DFT results

## ordered GeS0.25Se0.25Te0.5 (space group C2/m)
rSCAN results
remark: doubtful: it includes the strain energy of another functional's geometry
E_form: -0.04 eV per atom

## CoPtFe2 (space group Pmmm)
GGA-PBEsol results
E_form: -0.06 eV per atom

## AlBN2 (space group P-6m2)
rev-vdW-DF2 results
E_form: -0.53 eV per atom

## BiLaBaI8 (space group C2)
GGA-PBEsol results
E_form: -1.37 eV per atom

## NiRu2Si6 (space group Immm)
GGA-PBE results
E_form: -0.35 eV per atom

## Re3B (space group Cmcm)
GGA-PBEsol results
E_form: -0.21 eV per atom

## Zn2AsBr (space group P2)
PET-MAD-S 1.6+D3(BJ) (machine-learned potential) results
E_form: -0.50 eV per atom

## Ir2Sb (space group Fm-3m)
r²SCAN results
E_form: 0.08 eV per atom